compound; symmetry; method; calculated band gap [eV]
SrBiO3; P21/c; HSE06; 1.4